Simulation summary

| Compound | Symmetry | Functional | Remark | Result |
|---|---|---|---|---|
| SrNi2Ge2 | I4/mmm | r²SCAN+rVV10 | - | net magnetic moment 0.00 μB/atom |
| MoS2:Nb ([Nb] = 10^20.5 cm⁻³, growth temperature 1100 °C, anion share 0.3) | - | r²SCAN | in holes, at the solubility limit | log10 of the doping limit per cm³ 20.55 |
| Na3B2H6(BH4) | Pm, monoclinic | r2SCAN | - | volume 10.3 Å³/atom |
| La on 1-plane BeSe on Si(110) | - | PBE | - | electron barrier 1.11 eV; work of separation 4.84 J/m²; pinning slope S 0.25 |